Simulation summary

r²SCAN gives a Ge_{In} center in NaAgIn2Te4 in I-42m (substituted fraction x = 1/8) a unit cell dimension a of 6.431 Å, a lattice parameter c of 13.86 Å, an average bond length at the dopant site (4 nearest neighbors) of 2.738 Å and a lattice volume change on a per-atom basis of -0.439 %. r²SCAN predicts that HgZn7S6Se2 in P3m1 has a unit cell dimension a of 3.894 Å and a lattice parameter c of 25.67 Å. r²SCAN gives a Lu_{Ba} center in orthorhombic barium titanate (substituted fraction x = 1/8) a unit cell dimension a of 3.975 Å, a b lattice parameter of 5.634 Å, a lattice parameter c of 5.678 Å and a lattice volume change on a per-atom basis of -2.362 %. r²SCAN gives Sn substituting for Al in Ti2Co4GaAl in P4/mmm (1 in 4) a unit cell dimension a of 4.123 Å, a lattice parameter c of 5.830 Å, an average bond length at the dopant site (8 nearest neighbors) of 2.585 Å and a lattice volume change on a per-atom basis of 1.808 %. r²SCAN gives a Bi_{Si} center in AgCuCdSiTe4 in I-4 (substituted fraction x = 1/5) a unit cell dimension a of 6.297 Å, a lattice parameter c of 12.28 Å, an average bond length at the dopant site (4 nearest neighbors) of 2.952 Å and a lattice volume change on a per-atom basis of 2.502 %. r²SCAN gives In substituting for Ge in TaNb2Ge2 in P4/mbm (1 in 12) a unit cell dimension a of 6.883 Å, a lattice parameter c of 3.558 Å, an average bond length at the dopant site (9 nearest neighbors) of 2.772 Å and a lattice volume change on a per-atom basis of 1.439 %. r²SCAN gives La substituting for Ca (14-fold site) in Ca3Pd2 in R-3 (1 in 18) a unit cell dimension a of 8.936 Å, a lattice parameter c of 16.94 Å, an average bond length at the dopant site (14 nearest neighbors) of 3.338 Å and a lattice volume change on a per-atom basis of 0.636 %. PBEsol gives RhAsTe in P213 a unit cell dimension a of 6.150 Å, a calculated density of 8.721 g cm⁻³, an average distance from each atom to its closest neighbor of 2.534 Å and a minimum atomic pair distance r_min of 2.493 Å. As measured, RhAsTe (pyrite type, Pa-3) has a density of 8.66 g/cm³ (298 K, X-ray density). r²SCAN gives an As_{Te} center in MgCu2GeTe4 in I-42m (with 12.5% arsenic) a unit cell dimension a of 6.107 Å, a lattice parameter c of 11.81 Å, an average bond length at the dopant site (4 nearest neighbors) of 2.429 Å and a lattice volume change on a per-atom basis of -3.232 %. r²SCAN gives LaPd9In2 in P4/mmm a unit cell dimension a of 4.107 Å and a lattice parameter c of 12.00 Å. r²SCAN predicts that WNi6Ga in P4/mmm has a unit cell dimension a of 3.570 Å and a lattice parameter c of 7.115 Å. PBEsol gives a (100) film of NbIr2Cu (about 8 Å thick ({110} on the underlying tetragonal axes)) a unit cell dimension a of 3.939 Å, a b lattice parameter of 7.338 Å, an average distance from each atom to its closest neighbor of 2.625 Å and a geometric thickness (center to center of the outermost atoms) of 5.957 Å. r2SCAN+rVV10 gives a Li_{Mo} center in 2H-molybdenum ditelluride (substituted fraction x = 1/8) a unit cell dimension a of 3.565 Å, a lattice parameter c of 14.26 Å, an average bond length at the dopant site (6 nearest neighbors) of 2.829 Å and a lattice volume change on a per-atom basis of 1.849 %. r²SCAN predicts that In3AlN3P in P3m1 has a unit cell dimension a of 3.559 Å and a lattice parameter c of 11.95 Å. r²SCAN predicts that Ag substituting for Al (site 1 of 2) in D022 TaAl3 in I4/mmm (1 in 27) has a unit cell dimension a of 3.846 Å, a lattice parameter c of 8.526 Å, an average bond length at the dopant site (12 nearest neighbors) of 2.833 Å and a lattice volume change on a per-atom basis of 0.788 %. r²SCAN predicts that O substituting for N (site 1 of 6) in Hf3Zr4CN6 in P1 (1 in 12) has a unit cell dimension a of 3.239 Å, a b lattice parameter of 5.616 Å, a lattice parameter c of 9.718 Å, an average bond length at the dopant site (6 nearest neighbors) of 2.368 Å and a lattice volume change on a per-atom basis of 0.161 %. r²SCAN gives vanadium at the Al position in Heusler NbRu2Al (substituted fraction x = 1/8) a unit cell dimension a of 6.159 Å, an average bond length at the dopant site (8 nearest neighbors) of 2.667 Å and a lattice volume change on a per-atom basis of 0.146 %. r²SCAN gives SrAl in Cmcm a unit cell dimension a of 10.02 Å, a b lattice parameter of 8.132 Å and a lattice parameter c of 5.860 Å. r²SCAN gives Mg2BeCd3Te6 in P3m1 a unit cell dimension a of 4.508 Å and a lattice parameter c of 22.30 Å. r²SCAN gives a Ge_{Si} center in Sc3MnAl3Si2 in P31m (substituted fraction x = 1/6) (remark: not the ground state) a unit cell dimension a of 6.616 Å, a lattice parameter c of 4.033 Å, an average bond length at the dopant site (9 nearest neighbors) of 2.759 Å and a lattice volume change on a per-atom basis of 0.226 %. r²SCAN gives a Cu_{Co} center in Mg2RuCoSb2 in C2/c (substituted fraction x = 1/4) a unit cell dimension a of 8.584 Å, a b lattice parameter of 12.45 Å, a lattice parameter c of 6.029 Å, an average bond length at the dopant site (12 nearest neighbors) of 2.826 Å and a lattice volume change on a per-atom basis of 1.165 %. PBEsol predicts that MnFe6PtNi8 in I4mm has a unit cell dimension a of 3.539 Å and a lattice parameter c of 28.43 Å. r²SCAN gives a Li_{Ga} center in MgLa2Ga2 in P4/mbm (substituted fraction x = 1/12) a unit cell dimension a of 7.666 Å, a lattice parameter c of 4.638 Å, a mean shortest interatomic distance from the doping site of 2.764 Å and a lattice volume change on a per-atom basis of 0.710 %. r²SCAN gives Mg substituting for Cu in Ba2Cu2SSe2 in C2/m (1 in 8) a unit cell dimension a of 12.41 Å, a b lattice parameter of 4.180 Å, a lattice parameter c of 7.813 Å, an average bond length at the dopant site (6 nearest neighbors) of 2.681 Å and a lattice volume change on a per-atom basis of 1.428 %. r²SCAN gives Y2CoNiO6 in R-3 a unit cell dimension a of 5.394 Å and a lattice parameter c of 12.49 Å. r²SCAN gives a P_{C} center (site 4 of 4) in Ta5V2C7 in R-3m (with 4.76% phosphorus) a unit cell dimension a of 3.134 Å, a lattice parameter c of 53.13 Å, an average bond length at the dopant site (6 nearest neighbors) of 2.416 Å and a lattice volume change on a per-atom basis of 2.155 %. r²SCAN predicts that YGaGe in P3m1 has a unit cell dimension a of 4.103 Å, a lattice parameter c of 4.326 Å, a calculated density of 6.089 g cm⁻³, an average distance from each atom to its closest neighbor of 2.640 Å and a minimum atomic pair distance r_min of 2.488 Å. r²SCAN predicts that a Pd_{Cu} center in Nb2CuAl3 in P63/mmc (with 25% palladium) has a unit cell dimension a of 5.148 Å, a lattice parameter c of 7.959 Å, an average bond length at the dopant site (6 nearest neighbors) of 2.519 Å and a lattice volume change on a per-atom basis of 0.902 %. r2SCAN+rVV10 gives a Br_{Se} center (site 1 of 4) in Sc2GeSe4 in R3m (substituted fraction x = 1/16) a unit cell dimension a of 3.830 Å, a lattice parameter c of 39.72 Å, an average bond length at the dopant site (3 nearest neighbors) of 2.763 Å and a lattice volume change on a per-atom basis of -1.378 %. HSE06 gives corundum-type Mg4Ta2O9 in P-3c1 a unit cell dimension a of 5.153 Å, a lattice parameter c of 14.03 Å, a calculated density of 6.208 g cm⁻³, an average distance from each atom to its closest neighbor of 1.964 Å and a mean separation ⟨d⟩ between tantalum and its 6 closest neighbors of 2.005 Å. Experiment gives it a = 5.17, c = 14.143 Å (Nb2Mn4O9 type). PBEsol predicts that a (110)-oriented film of SrFeN2 (slab thickness of about 9 Å, surface indexed in the ordered cell) has a unit cell dimension a of 5.449 Å, a b lattice parameter of 9.672 Å, an average distance from each atom to its closest neighbor of 1.924 Å and a geometric thickness (center to center of the outermost atoms) of 7.924 Å. r²SCAN predicts that a Zn_{Ge} center in BaMg2AgGe in I4mm (substituted fraction x = 1/5) has a unit cell dimension a of 4.622 Å, a lattice parameter c of 11.99 Å, an average bond length at the dopant site (5 nearest neighbors) of 2.792 Å and a lattice volume change on a per-atom basis of 0.424 %.